DFT results

## LaMnO<sub>6</sub>SbSr [No. 7]
r2SCAN+U results
shear modulus G: 64 GPa
tensile modulus: 167 GPa

## Bi2MgO5 [Pbca]
DFT-r2SCAN results
shear modulus G: 47 GPa
tensile modulus: 123 GPa

## LaZn<sub>5</sub> [No. 191]
r2SCAN+rVV10 results
shear modulus G: 42 GPa
tensile modulus: 108 GPa

## Ba<sub>11</sub>In<sub>6</sub>O<sub>3</sub> [No. 140]
DFT-r2SCAN results
shear modulus G: 20 GPa
tensile modulus: 49 GPa

## CeN<sub>2</sub>Sr [No. 166]
DFT-r2SCAN results
shear modulus G: 64 GPa
tensile modulus: 163 GPa

## Co<sub>5</sub>Fe<sub>2</sub>Ni<sub>5</sub> [No. 25]
DFT-r2SCAN results
shear modulus G: 93 GPa
tensile modulus: 242 GPa

## Bi<sub>4</sub>O<sub>7</sub> [No. 2]
r2SCAN+rVV10 results
shear modulus G: 43 GPa
tensile modulus: 111 GPa

## tetragonal strontium molybdate(VI)
DFT-r2SCAN results
shear modulus G: 36 GPa
tensile modulus: 92 GPa
experiment: shear modulus 33.4 GPa (Hill average from single-crystal elastic constants, ultrasonic pulse), Young's modulus 87 GPa

## CrLi<sub>3</sub>O<sub>6</sub>V<sub>2</sub> [No. 12]
r2SCAN+U+rVV10 results
shear modulus G: 84 GPa
tensile modulus: 209 GPa

## CdCu<sub>2</sub>SSiTe<sub>3</sub> [No. 8]
r2SCAN+rVV10 results
shear modulus G: 25 GPa
tensile modulus: 66 GPa

## calcium ferrate(IV) [No. 62]
DFT-r2SCAN results
shear modulus G: 87 GPa
tensile modulus: 221 GPa

## ScZr11 [P6/mmm]
DFT-r2SCAN results
shear modulus G: 38 GPa
tensile modulus: 101 GPa

## N<sub>3</sub>YZr<sub>2</sub> [No. 139]
DFT-PBEsol results
shear modulus G: 161 GPa
tensile modulus: 392 GPa

## Li2GeS3 [P61]
DFT-r2SCAN results
shear modulus G: 17 GPa
tensile modulus: 43 GPa

## CN<sub>2</sub>Zr<sub>3</sub> [No. 164]
DFT-r2SCAN results
shear modulus G: 171 GPa
tensile modulus: 418 GPa

## Sr2(O2)F2 [C2/m]
r2SCAN+rVV10 results
shear modulus G: 33 GPa
tensile modulus: 88 GPa

## Mg<sub>2</sub>Ni<sub>2</sub>O<sub>9</sub>Ta<sub>2</sub> [No. 165]
r2SCAN+U results
shear modulus G: 83 GPa
tensile modulus: 215 GPa

## (NH<sub>4</sub>)<sub>2</sub>C<sub>4</sub>O<sub>6</sub>N<sub>8</sub>·2H<sub>2</sub>O [No. 2]
r2SCAN+rVV10 results
shear modulus G: 10 GPa
tensile modulus: 26 GPa

## CdBeS2 [Pna21]
DFT-r2SCAN results
shear modulus G: 35 GPa
tensile modulus: 90 GPa

## Ga<sub>7</sub>Sr<sub>2</sub>Zn [No. 115]
r2SCAN+rVV10 results
shear modulus G: 30 GPa
tensile modulus: 77 GPa

## Cr<sub>2</sub>MnNa<sub>2</sub>O<sub>6</sub> [No. 63]
r2SCAN+U results
shear modulus G: 62 GPa
tensile modulus: 156 GPa

## AgAsS [No. 62]
DFT-r2SCAN results
shear modulus G: 13 GPa
tensile modulus: 36 GPa

## La<sub>3</sub>Sn<sub>2</sub>Zn<sub>2</sub> [No. 71]
r2SCAN+rVV10 results
shear modulus G: 36 GPa
tensile modulus: 90 GPa

## BrHoSe [No. 59]
r2SCAN+D4 results
shear modulus G: 16 GPa
tensile modulus: 40 GPa